{"compound": "C", "space_group": "Fd-3m, no. 227", "system": "W substitutional, q = -1, S = 1/2, n_def = 1 × 10²⁰ cm⁻³, no scattering by free electrons or holes", "method": "HSE06 (partly with r2SCAN force constants) + T-matrix and Boltzmann transport", "remark": "the same calculation in r2SCAN missed its lab check on dopants that give free carriers; leaves out scattering by the defect's spin or reorientation; rough, as its electronic state depends on the k-points; the force constants are rough", "average phonon-defect scattering rate at 4 THz [ns⁻¹]": 750, "average phonon-defect scattering rate at 6 THz [ns⁻¹]": 78, "average phonon-defect scattering rate at 8 THz [ns⁻¹]": 46, "average phonon-defect scattering rate at 12 THz [ns⁻¹]": 88, "average phonon-defect scattering rate at 16 THz [ns⁻¹]": 200, "average phonon-defect scattering rate at 24 THz [ns⁻¹]": 130}
{"compound": "bixbyite In2O3", "system": "Ni substitutional on In, In site of S6 symmetry, q = -1, 2 unpaired e⁻, no free-carrier scattering, nd = 1×10²⁰ cm⁻³", "method": "PBEsol (partly with r2SCAN force constants) + T-matrix and Boltzmann transport", "remark": "the same calculation in r2SCAN missed its lab check on dopants that give free carriers; the defect's scattering is probably a little low; leaves out scattering by the defect's spin or reorientation", "average phonon-defect scattering rate at 0.5 THz [ns⁻¹]": 0.0094, "average phonon-defect scattering rate at 1 THz [ns⁻¹]": 0.14, "average phonon-defect scattering rate at 1.5 THz [ns⁻¹]": 0.74, "average phonon-defect scattering rate at 2 THz [ns⁻¹]": 2.5, "average phonon-defect scattering rate at 3 THz [ns⁻¹]": 25, "average phonon-defect scattering rate at 4 THz [ns⁻¹]": 40}
{"compound": "wurtzite ZnO", "space_group": "P63mc", "system": "interstitial Mg, charge +2, no free-carrier scattering, 1e20 defects/cm³", "method": "r2SCAN + T-matrix and Boltzmann transport", "remark": "this method missed its lab check on dopants that give free carriers; the defect's scattering is probably a little low; the longest shear waves are probably too slow; rough, as an atom is too loosely held to be harmonic", "average phonon-defect scattering rate at 0.5 THz [ns⁻¹]": 4.9, "average phonon-defect scattering rate at 1 THz [ns⁻¹]": 3.4}
{"compound": "4H-SiC", "space_group": "P63mc, no. 186", "system": "Ta substitutional on C, 4H, C(k) site, q = +2, 1 unpaired e⁻, off-center Ta, no phonon-carrier scattering, n_def = 1×10²⁰ cm⁻³", "method": "PBEsol (partly with r2SCAN force constants) + T-matrix and Boltzmann transport", "remark": "the same calculation in r2SCAN missed its lab check on dopants that give free carriers; the defect's scattering is probably a little low; leaves out scattering by the defect's spin or reorientation; from a small supercell, whose images affect the defect strongly", "average phonon-defect scattering rate at 2 THz [ns⁻¹]": 11, "average phonon-defect scattering rate at 3 THz [ns⁻¹]": 530, "average phonon-defect scattering rate at 4 THz [ns⁻¹]": 250, "average phonon-defect scattering rate at 6 THz [ns⁻¹]": 130, "average phonon-defect scattering rate at 8 THz [ns⁻¹]": 210, "average phonon-defect scattering rate at 12 THz [ns⁻¹]": 240}